WC predicts that tetragonal Ru2PtAgAl (I4mm, no. 107) has a calculated band gap of 0.00 eV.